Simulation summary

At the r2SCAN+rVV10 level, polar orthorhombic (Pca21) Hf0.5Zr0.5O2 with Ga on 12.5% of the cation sites and Nb on 12.5% of the cation sites (zero stress, one Hf12Zr12Ga4Nb4O64 SQS supercell, coherent switching path through the t-phase) (remark: not checked against measurements; the tetragonal structure is distorted) shows a barrier height for polarization switching of 15.2 meV per formula unit, a relative energy of the reversed state (initial state = 0, dopants not redistributed) of -13.1 meV per formula unit and a ferroelectric polarization Ps along c, half of the total reversal 2P_s of 34.5 μC/cm2.
At the HSE06 on r2SCAN geometries level, a Zn atom (bonded to 5 O; 3.60 Å from the defect) at an O vacancy holding one H (charge +1; as H on metal; the missing O was bonded to 1 In and 3 Zn; nearest metals Zn at 1.9 Å, In at 2.1 Å, Zn at 2.3 Å, Zn at 2.8 Å and Zn at 3.2 Å) in amorphous ternary oxide containing indium and zinc in a mole ratio of 1 to 3 (remark: such values missed their lab check; a learned potential made the glass) shows a ⁶⁷Zn quadrupolar coupling constant C_Q of 13.0 MHz.
At the PBE0-D3(BJ)//ωB97X-D3(BJ) level, the gas-phase dissociative ionization e⁻ + ZrCl(NMe2)2 → ZrCl(NMe2) + NMe2⁺ + 2 e⁻ (remark: not checked against measurements; a ground state's spin is unsure; the ion is taken intact, though it has a lower isomer) shows a minimum energy thermochemically required for the reaction at 0 K of 12.59 eV.
At the RPBE level, Ti at the Mo(110)/TiN(111) coincidence interface with N-terminated TiN (interfacial solute density of one atom per 0.98 nm², 14:13 surface cells in coincidence at 0.8°, TiN side strained by 0.2% and -2.7%) (remark: not checked against measurements; an idealized interface, with no sites tried inside the TiN) shows a segregation energy at the most stable site, relative to a substitutional site in bulk Mo (negative = favorable segregation) of -1.17 eV.